Simulation summary

Compound; Space group; Theory; Volume [Å^3/atom]
NiSn4; Ccce; PBE; 23.6